When Si: silicon with 1 C, 1 F and 1 H added, and 2 Si removed, structure f0574e is calculated with PBEsol, the energy change from the start is -0.84 eV.